orthorhombic perovskite lead zirconate (Pbam), B at the O position, 4f site, 2 × Zr at mean 2.05 Å by DFT-r2SCAN (remark: this charge state isn't settled) → distance from the B atom to its nearest neighbour, Zr (charge -5) 2.34 Å, displacement of the B atom from the lattice site (charge -5) 0.12 Å